When MgYNO (No. 123) is calculated with LDA (remark: doubtful), the reciprocal of the direction-averaged inverse hole effective mass is 0.292 mₑ.